Simulation summary

At the Stillinger-Weber (force field) level, ordered ZnS$_{0.5}$Te$_{0.5}$ (P3m1, No. 156) (-3% biaxial strain in the (0001) plane) shows a strain energy E$_{s}$ of 32.05 meV/atom and a ⟨σ$_{∥}$⟩ (tension positive) of -7.415 GPa.

At the rigid-ion Morse (force field) level, Mg$_{2}$SiO$_{4}$ (Fd$\bar{3}$m, No. 227) (+2.4% uniaxial strain along [001]) shows a strain energy E$_{s}$ of 3.647 meV/atom and a tension-positive uniaxial stress of 4.904 GPa.

According to PET-OMat-S (machine-learned potential), SiC (P3m1, No. 156) (-0.75% biaxial strain in the (0001) plane) has a strain energy E$_{s}$ of 2.010 meV/atom and a ⟨σ$_{∥}$⟩ (tension positive) of -4.096 GPa.

At the PET-OMat-S (machine-learned potential) level, L12 TaCo$_{3}$ (-1% uniaxial strain along [001]) shows a strain energy E$_{s}$ of 0.826 meV/atom and a tension-positive uniaxial stress of -2.152 GPa.

According to PET-MAD-S 1.6 (machine-learned potential), In$_{2}$AlN$_{3}$ (P$\bar{3}$m1, No. 164) (+2.4% uniaxial strain along [0001], other dimensions held) has a strain energy E$_{s}$ of 8.677 meV/atom and a tension-positive uniaxial stress of 10.27 GPa.

At the PET-MAD-S 1.6+D3(BJ) (machine-learned potential) level, rock salt CaO (-0.8% uniaxial strain along [111]) shows a strain energy E$_{s}$ of 0.536 meV/atom and a tension-positive uniaxial stress of -1.513 GPa.

At the GFN1-xTB (tight binding) level, Al2PAs (P-4m2) (+2% biaxial strain in the (001) plane, other dimensions held) shows a strain energy E$_{s}$ of 7.781 meV/atom and a ⟨σ$_{∥}$⟩ (tension positive) of 2.758 GPa.

According to GFN1-xTB (tight binding), rock salt TiN (Fm$\bar{3}$m, No. 225) (-3.6% uniaxial strain along [110]) has a strain energy E$_{s}$ of 10.61 meV/atom and a tension-positive uniaxial stress of -10.83 GPa.

According to Tersoff (force field), zinc blende GaAs (+2.4% biaxial strain in the (001) plane, other dimensions held) has a strain energy E$_{s}$ of 13.16 meV/atom and a ⟨σ$_{∥}$⟩ (tension positive) of 3.684 GPa.

At the PBEsol level, half-Heusler ScNiSb (F-43m) (-0.5% biaxial strain in the (111) plane) shows a strain energy E$_{s}$ of 0.730 meV/atom and a ⟨σ$_{∥}$⟩ (tension positive) of -1.181 GPa.

According to PBEsol, LiF (Fm$\bar{3}$m, No. 225) (+1.5% uniaxial strain along [001]) has a strain energy E$_{s}$ of 0.527 meV/atom.

At the PBEsol level, Hf2Ge (I4/mcm) (-2.4% biaxial strain in the (001) plane) shows a strain energy E$_{s}$ of 21.63 meV/atom and a ⟨σ$_{∥}$⟩ (tension positive) of -7.591 GPa.

According to LDA, YAlN$_{2}$ (P3m1, No. 156) (+3% biaxial strain in the (0001) plane, other dimensions held) has a strain energy E$_{s}$ of 22.33 meV/atom and a ⟨σ$_{∥}$⟩ (tension positive) of 8.190 GPa.

According to r2SCAN, Al (Fm$\bar{3}$m, No. 225) (+0.5% biaxial strain in the (110) plane) (remark: doubtful: the k-mesh, or the interpolation on it, may be too coarse) has a strain energy E$_{s}$ of 0.376 meV/atom and a ⟨σ$_{∥}$⟩ (tension positive) of 0.888 GPa.

At the r2SCAN level, zinc blende BeSe (F$\bar{4}$3m, No. 216) (-0.75% uniaxial strain along [111]) shows a strain energy E$_{s}$ of 0.529 meV/atom and a tension-positive uniaxial stress of -1.242 GPa.

According to PBEsol, GaBPSb (P3m1) (+4.5% biaxial strain in the (0001) plane, other dimensions held) has a strain energy E$_{s}$ of 49.41 meV/atom.

According to RPBE, ordered Sc$_{0.5}$Al$_{0.5}$N (P4/nmm, No. 129) (+2.4% biaxial strain in the (001) plane) has a strain energy E$_{s}$ of 11.36 meV/atom and a ⟨σ$_{∥}$⟩ (tension positive) of 7.094 GPa.

According to SevenNet-l3i5 (machine-learned potential), CsCl-type RuAl (+1.6% uniaxial strain along [110]) has a strain energy E$_{s}$ of 1.650 meV/atom and a tension-positive uniaxial stress of 2.430 GPa.

At the PBEsol+D3 level, tetragonal rutile SnO$_{2}$ (-3% biaxial strain in the (001) plane, other dimensions held) shows a strain energy E$_{s}$ of 28.22 meV/atom and a ⟨σ$_{∥}$⟩ (tension positive) of -13.16 GPa.

According to MACE-MPA-0 (machine-learned potential), rutile-type IrO$_{2}$ (-2.4% biaxial strain in the (001) plane) has a strain energy E$_{s}$ of 16.81 meV/atom and a ⟨σ$_{∥}$⟩ (tension positive) of -10.66 GPa.

According to MACE-MPA-0 (machine-learned potential), ordered In$_{0.5}$Al$_{0.5}$P (P3m1, No. 156) (-4.5% biaxial strain in the (0001) plane) has a strain energy E$_{s}$ of 54.49 meV/atom and a ⟨σ$_{∥}$⟩ (tension positive) of -8.553 GPa.

According to PBE+D3, wurtzite BP (P6$_{3}$mc, No. 186) (+2% biaxial strain in the (0001) plane) has a strain energy E$_{s}$ of 13.07 meV/atom and a ⟨σ$_{∥}$⟩ (tension positive) of 8.425 GPa.

According to PET-OMAD-S (machine-learned potential), Ga (Cmce) (-1% uniaxial strain along [100]) has a strain energy E$_{s}$ of 0.259 meV/atom and a tension-positive uniaxial stress of -0.425 GPa.

At the LDA level, Pb$_{2}$SnS$_{2}$Se (I4/mmm, No. 139) (+0.75% biaxial strain in the (001) plane) shows a strain energy E$_{s}$ of 1.361 meV/atom and a ⟨σ$_{∥}$⟩ (tension positive) of 1.167 GPa.

At the EAM (force field) level, L10 AuCu (+1.5% biaxial strain in the (001) plane) shows a strain energy E$_{s}$ of 0.922 meV/atom and a ⟨σ$_{∥}$⟩ (tension positive) of 0.613 GPa.

According to PET-OMat-S (machine-learned potential), Y$_{2}$C (R$\bar{3}$m, No. 166) (+1.5% biaxial strain in the (0001) plane) has a strain energy E$_{s}$ of 4.878 meV/atom and a ⟨σ$_{∥}$⟩ (tension positive) of 2.260 GPa.

According to r2SCAN, hexagonal Na$_{3}$P (P6$_{3}$/mmc, No. 194) (-1% biaxial strain in the (0001) plane) has a strain energy E$_{s}$ of 1.165 meV/atom and a ⟨σ$_{∥}$⟩ (tension positive) of -0.789 GPa.

At the PET-OMAD-S (machine-learned potential) level, rhombohedral Sb (+1% biaxial strain in the (0001) plane) shows a strain energy E$_{s}$ of 1.603 meV/atom and a ⟨σ$_{∥}$⟩ (tension positive) of 0.846 GPa.

At the PBEsol level, CaCN$_{2}$ (R$\bar{3}$m, No. 166) (+1.5% uniaxial strain along [0001]) shows a strain energy E$_{s}$ of 1.684 meV/atom and a tension-positive uniaxial stress of 2.583 GPa.

At the PET-OMat-S+D3(BJ) (machine-learned potential) level, Ge3Si (P3m1) (-4.5% biaxial strain in the (0001) plane, other dimensions held) shows a strain energy E$_{s}$ of 56.04 meV/atom and a ⟨σ$_{∥}$⟩ (tension positive) of -9.892 GPa.

At the GFN1-xTB (tight binding) level, c-BAs (-1.5% uniaxial strain along [110]) shows a strain energy E$_{s}$ of 2.987 meV/atom and a tension-positive uniaxial stress of -4.954 GPa.

According to revPBE, hcp Ag (P63/mmc) (+3% uniaxial strain along [1-100]) (remark: doubtful) has a strain energy E$_{s}$ of 4.751 meV/atom.